DFT results

tetragonal K₂Na₂OI₂ [I4/mmm, no. 139], at 1 GPa
functional: PBEsol
change in cell volume: -4.964 %

W2MoO9 [P4/mmm], at 8 GPa
functional: r2SCAN
change in cell volume: -2.988 %

GaB2N2P [P3m1], at 16 GPa
functional: PBEsol
change in cell volume: -6.511 %

rhombohedral Cd₂Zn₃S₄Se [R3m, no. 160], at 1 GPa
functional: r2SCAN
change in cell volume: -1.429 %